At the r2SCAN level, trigonal BaAlSiH(112̄0) in P3m1 (slab thickness = 10.8 Å) shows an ionization potential (IP) of 3.82 eV. According to PBE, rhombohedral ordered Mg₀.₂₅Cd₀.₇₅S₀.₅Te₀.₅(112̄0) in R3m (slab thickness = 4.3 Å) has an ionization potential (IP) of 5.77 eV.